PtPdPb4 [#123] was studied in DFT-r2SCAN, where its density of electronic states g(E) within roughly 0.2 eV on either side of the Fermi level equals 0.495 states/eV per atom.